Calculated properties

With DFT (r2SCAN), we obtain for Re2PtC (P6_3/mmc, hexagonal) a formation energy of 0.3 eV atom⁻¹.
With r²SCAN+rVV10, we obtain for La3Bi5O8I4Cl4 (Pmm2, orthorhombic) a shear modulus G of 26 GPa and a Young's modulus of 66 GPa.
With DFT (r2SCAN), we obtain for Fe3Co4Al (Im-3m, cubic) an rms Fermi velocity of 7.95 10⁵ m/s, a plasma frequency along the a axis of 5.30 eV, a plasma energy along the b direction of 5.30 eV and a plasma frequency ω_p along c of 5.30 eV.
Calculations on a (301)-oriented surface of Nb2WB2 (P4/mbm, tetragonal) with DFT (r2SCAN) yield a work function φ of 4.2 eV.